DFT results

r2SCAN predicts that TaAl₃ (I4/mmm) (D022 structure, in tension along [001], other stresses relaxed) has an E_strain at tensile strain ε = 1% of 1.4 meV/atom, an E_strain at tensile strain ε = 2.5% of 8.4 meV/atom, an E_strain at tensile strain ε = 5% of 32.2 meV/atom, an E_strain at tensile strain ε = 7.5% of 69.5 meV/atom, an E_strain at tensile strain ε = 10% of 118.3 meV/atom and an E_strain at tensile strain ε = 12.5% of 176.7 meV/atom.